transition-state theory on rev-vdW-DF2//r²SCAN+rVV10 run on amorphous SiO2 with 4.1 OH per nm², reaction WF6 → WF5* + F* at a full inhibitor layer of acetic acid (bound by AcOH + OH* → C2H3O2* + H2O; 3.4 per nm²), less one molecule per cell,, 1.45 nm² cell, gas at 10 Pa (remark: not checked against measurements; one patch of a glass that a learned potential made; the slab has a lower form; with estimated vibrations) finished: log10 of the rate constant of the reaction from the adsorbed state in s⁻¹ (400 °C) = 1.8
transition-state theory on rev-vdW-DF2//r²SCAN+rVV10 run on amorphous Si3N4 with 4.3 NH2 and 4.3 NH per nm², reaction Ru(tmm)(CO)3 → Ru(tmm)(CO)2* + CO (Ru(tmm)(CO)3 = tricarbonyl(trimethylenemethane)ruthenium) at a full inhibitor layer of pivalic acid (bound by tBuCOOH + NH2* → C5H9O2* + NH3; 3.4 per nm²), less one molecule per cell,, 1.16 nm² cell, gas at 10 Pa (remark: not checked against measurements; an unconfirmed saddle; its edge-sharing tetrahedra may be unusually reactive; one patch of a glass that a learned potential made; the slab has a lower form; with estimated vibrations) finished: log10 of the rate constant of the reaction from the adsorbed state in s⁻¹ (250 °C) = -14.3